[PBEsol] Ta2AsP in Pc: mean separation ⟨d⟩ between arsenic and its 6 closest neighbors = 2.572 angstrom, mean separation ⟨d⟩ between phosphorus and its 6 closest neighbors = 2.554 angstrom
[PBE] Al5GaAs5P in Cm: mean separation ⟨d⟩ between arsenic and its 6 closest neighbors = 2.655 angstrom, mean separation ⟨d⟩ between phosphorus and its 6 closest neighbors = 2.573 angstrom
[PBE+D3(BJ)] BiAs3SeTe5 in Cm: mean separation ⟨d⟩ between arsenic and its 6 closest neighbors = 2.924 angstrom
[PBE] BiPb4Hf4Sr4As in P1: mean separation ⟨d⟩ between arsenic and its 6 closest neighbors = 2.965 angstrom
[PBEsol] MoAs2 in C2/m: mean separation ⟨d⟩ between arsenic and its 6 closest neighbors = 2.652 angstrom